tetragonal PtNi4Pd4 (I4/mmm, no. 139) / DFT-LDA / D(E) averaged from about 0.4 eV below to about 0.4 eV above E_F 1.577 states/eV per atom / spin polarisation of the electronic states near the Fermi level -43.17 % / largest atomic spin magnetic moment 0.742 μB
hexagonal Y2TeS (P6_3/mmc, no. 194), Se at the S position (Se_S), on 1 of 8 sublattice sites / r2SCAN meta-GGA / D(E) averaged from about 0.4 eV below to about 0.4 eV above E_F 0.326 states/eV per atom
trigonal AgLaMg (P31m, no. 157) / DFT (PBEsol) / D(E) averaged from about 0.4 eV below to about 0.4 eV above E_F 0.952 states/eV per atom
orthorhombic Mo6Ta5Hf (Immm, no. 71), neutral Hf on the Ta site (Hf_Ta) (site 1 of 3), 24-atom supercell / HSE06 hybrid DFT / D(E) averaged from about 0.4 eV below to about 0.4 eV above E_F 0.855 states/eV per atom
tetragonal MoZr2Ge2 (P4/mbm, no. 127), Hf at the Zr position (Hf_Zr), on 1 of 12 sublattice sites / BEEF-vdW / D(E) averaged from about 0.4 eV below to about 0.4 eV above E_F 0.393 states/eV per atom
Ti3FeN (Cmcm), P substituting for N, 1 in 6 / r2SCAN meta-GGA / D(E) averaged from about 0.4 eV below to about 0.4 eV above E_F 0.625 states/eV per atom
tetragonal RuCaBa2O6 (I4/m, no. 87), F at the O position (F_O) (site 2 of 2), on 1 of 18 sublattice sites / HSE06 hybrid DFT (remark: not the ground state) / D(E) averaged from about 0.4 eV below to about 0.4 eV above E_F 0.034 states/eV per atom / spin polarisation of the electronic states near the Fermi level 98.32 % / total magnetic moment per cell 7 μB / largest atomic spin magnetic moment 1.684 μB
tetragonal Ti5Se4 (I4/m, no. 87), La at the Ti position (La_Ti) (7-fold site), dopant: La, 6.67% / DFT (PBEsol) / D(E) averaged from about 0.4 eV below to about 0.4 eV above E_F 0.801 states/eV per atom
rhombohedral NbLi8O6 (R-3, no. 148), S at the O position (S_O), dopant: S, 4.17% / HSE06 hybrid DFT (remark: doubtful: the cell isn't fully relaxed) / D(E) averaged from about 0.4 eV below to about 0.4 eV above E_F 0.152 states/eV per atom
tetragonal Al3Ru2 (I4/mmm, no. 139), As at the Ru position (As_Ru), dopant: As, 5.56% / r2SCAN meta-GGA / D(E) averaged from about 0.4 eV below to about 0.4 eV above E_F 0.239 states/eV per atom
ZrAl3 (C2/m) / DFT (PBEsol) / D(E) averaged from about 0.4 eV below to about 0.4 eV above E_F 0.261 states/eV per atom
tetragonal Ga4Au3PdY2 (P-4m2, no. 115), neutral Au on the Y site (Au_Y), 30-atom supercell / optPBE-vdW / D(E) averaged from about 0.4 eV below to about 0.4 eV above E_F 0.440 states/eV per atom
rhombohedral Ta2Nb3V2C7 (R3m, no. 160), N at the C position (N_C) (site 5 of 7), dopant: N, 4.76% / HLE17 / D(E) averaged from about 0.4 eV below to about 0.4 eV above E_F 0.502 states/eV per atom
A15 V3Ge, Be at the Ge position (Be_Ge), on 1 of 8 sublattice sites / TM / D(E) averaged from about 0.4 eV below to about 0.4 eV above E_F 1.286 states/eV per atom
monoclinic Ni6PdCo2 (C2/m, no. 12) / r2SCAN+rVV10 / D(E) averaged from about 0.4 eV below to about 0.4 eV above E_F 1.034 states/eV per atom / spin polarisation of the electronic states near the Fermi level -72.95 % / largest atomic spin magnetic moment 2.036 μB
tetragonal Al8CuCoRu6 (P4/mmm, no. 123) / DFT-LDA (remark: doubtful) / D(E) averaged from about 0.4 eV below to about 0.4 eV above E_F 0.608 states/eV per atom
trigonal ZnCu2Sc3 (P-3m1, no. 164), neutral Cu vacancy (V_Cu) (site 3 of 3), 36-atom supercell / HSE06 hybrid DFT / D(E) averaged from about 0.4 eV below to about 0.4 eV above E_F 0.568 states/eV per atom
rock-salt InSe (Fm-3m), W substituting for In, 1 in 16 / HSE06 hybrid DFT / D(E) averaged from about 0.4 eV below to about 0.4 eV above E_F 0.330 states/eV per atom
trigonal Mo3TaS7Se (P3m1, no. 156), P at the S position (P_S) (site 3 of 7), on 1 of 28 sublattice sites / DFT-LDA / D(E) averaged from about 0.4 eV below to about 0.4 eV above E_F 0.191 states/eV per atom
Ca2AuAg (Fm-3m), Cu substituting for Au, 1 in 8 / r2SCAN+SOC / D(E) averaged from about 0.4 eV below to about 0.4 eV above E_F 0.578 states/eV per atom
trigonal Pt4S6SeTe (P3m1, no. 156), neutral S vacancy (V_S) (site 2 of 6), 36-atom supercell / DFT-LDA / D(E) averaged from about 0.4 eV below to about 0.4 eV above E_F 0.245 states/eV per atom
tetragonal Al2MnTi (P4/mmm, no. 123) / DFT (PBEsol) / D(E) averaged from about 0.4 eV below to about 0.4 eV above E_F 0.747 states/eV per atom / spin polarisation of the electronic states near the Fermi level -20.03 % / largest atomic spin magnetic moment 2.291 μB
La3Zn8In3 (C2/m), Mg substituting for In (8-fold site), 1 in 6 / rev-vdW-DF2 / D(E) averaged from about 0.4 eV below to about 0.4 eV above E_F 0.519 states/eV per atom
monoclinic TaSnTiS6 (Cm, no. 8), neutral S interstitial (S_i), 27-atom supercell / rVV10 / D(E) averaged from about 0.4 eV below to about 0.4 eV above E_F 0.368 states/eV per atom